Calculations on Ta<sub>3</sub>Si<sub>2</sub> [P4/mbm] with hybrid DFT (HSE06) yield a D(E) averaged from about 0.4 eV below to about 0.4 eV above E<sub>F</sub> of 0.408 states/eV per atom.
With rev-vdW-DF2, we obtain for cadmium at the palladium position in SrPd<sub>2</sub>GeP [I4mm] (substitution level 1/10) a D(E) averaged from about 0.4 eV below to about 0.4 eV above E<sub>F</sub> of 0.420 states/eV per atom.
Calculations on IrPt [P4/nmm] with MS-PBEl yield a D(E) averaged from about 0.4 eV below to about 0.4 eV above E<sub>F</sub> of 1.121 states/eV per atom.
Calculations on MgNi2Al [Fm-3m] with DFT-LDA yield a D(E) averaged from about 0.4 eV below to about 0.4 eV above E<sub>F</sub> of 0.544 states/eV per atom.
With r²SCAN+rVV10, we obtain for a neutral W vacancy (site 2 of 3) in TaW3S2Se6 [Pmm2] (24-atom cell) a D(E) averaged from about 0.4 eV below to about 0.4 eV above E<sub>F</sub> of 0.258 states/eV per atom.
Calculations on indium at the germanium position in Ru<sub>4</sub>GeSi<sub>3</sub> [P4/mmm] (substitution level 1/4) with DFT-LDA yield a D(E) averaged from about 0.4 eV below to about 0.4 eV above E<sub>F</sub> of 0.235 states/eV per atom.
With DFT (PBEsol), we obtain for Sr<sub>4</sub>Zn [Pm-3m] a D(E) averaged from about 0.4 eV below to about 0.4 eV above E<sub>F</sub> of 1.366 states/eV per atom.
Calculations on YSc<sub>3</sub>Sb<sub>3</sub>Te [Amm2] with SG4 yield a D(E) averaged from about 0.4 eV below to about 0.4 eV above E<sub>F</sub> of 0.351 states/eV per atom.
With r²SCAN+SOC, we obtain for Bi substituting for Se in TlAuSe [C2/m] (1 in 12) a D(E) averaged from about 0.4 eV below to about 0.4 eV above E<sub>F</sub> of 0.121 states/eV per atom.
With MS-PBEl, we obtain for HgGeTe [P3m1] a D(E) averaged from about 0.4 eV below to about 0.4 eV above E<sub>F</sub> of 0.262 states/eV per atom.
Calculations on Pd<sub>2</sub>CoNiSn<sub>8</sub> [I4/mmm] with DFT (PBEsol) yield a D(E) averaged from about 0.4 eV below to about 0.4 eV above E<sub>F</sub> of 0.418 states/eV per atom.
Calculations on WNi<sub>2</sub> [Immm] with GAM yield a D(E) averaged from about 0.4 eV below to about 0.4 eV above E<sub>F</sub> of 0.612 states/eV per atom.
Calculations on neutral antisite calcium on the bismuth sublattice in Ca<sub>5</sub>Bi<sub>3</sub> [P6<sub>3</sub>/mcm] (supercell of 32 atoms) with DFT (PBEsol) yield a D(E) averaged from about 0.4 eV below to about 0.4 eV above E<sub>F</sub> of 0.444 states/eV per atom.
Calculations on a neutral vacant rhodium site in Ru<sub>2</sub>RhAl<sub>3</sub> [P-3m1] (supercell of 36 atoms) with DFT (r2SCAN) yield a D(E) averaged from about 0.4 eV below to about 0.4 eV above E<sub>F</sub> of 0.469 states/eV per atom.
Calculations on a neutral vacant silicon site in SrAuSi [P6<sub>3</sub>/mmc] (supercell of 24 atoms) with DFT (PBEsol) yield a D(E) averaged from about 0.4 eV below to about 0.4 eV above E<sub>F</sub> of 0.543 states/eV per atom.
With r²SCAN+D3(BJ), we obtain for Ti<sub>2</sub>Zr<sub>2</sub>MoC<sub>5</sub> [R3m] a D(E) averaged from about 0.4 eV below to about 0.4 eV above E<sub>F</sub> of 0.240 states/eV per atom.